DFT results

thortveitite-type manganese(II) diarsenate / r²SCAN+U+rVV10 / calculated density: 4.46 g/cc / signed distance to the hull of all other phases (positive above): 1 meV per atom
K3Ti2F9 (space group C2), bands: r2scan, kelvin: 600 / r²SCAN+DMFT on the frontier bands at 600 K, paramagnetic / calculated electronic gap of the paramagnetic phase from dynamical mean-field theory applied to the frontier bands: 6.7 eV / paramagnetic-state persistent on-site moment (one Cartesian component) from dynamical mean-field theory on the frontier bands: 1 μ_B / z component of the instantaneous local moment in frontier-band DMFT: 1 μ_B
AgFe$_3$Se$_5$ (space group No. 20) / HSE06 / calculated band gap: 0.92 eV
ZrMnGa$_5$ (space group No. 123) / r2SCAN / calculated density: 7.06 g/cc / signed distance to the hull of all other phases (positive above): 32 meV per atom / atomisation energy per atom: 3.65 eV/atom / electronic DOS g(E$_F$): 0.27 per eV per atom